{"formula": "densified amorphous SiO2 network", "case": "reaction Si-O + H2O → Si-OH + H-O of one molecule with one Si-O bond, attack on Si bonded to 4 O, cleaving one typical 1.61 Å bond to O that bridges 2 Si at 143°", "xc": "rev-vdW-DF2 on r²SCAN+rVV10 geometries", "remark": "barely checked against measurements; the glass is a bond-switching model; other bonds change too; probably about 0.2 eV too low, to judge by coupled cluster on molecules; includes the molecule's move from another atom, where it may react more easily", "activation barrier (from the molecule's lowest state beside the bond) [eV]": 1.12}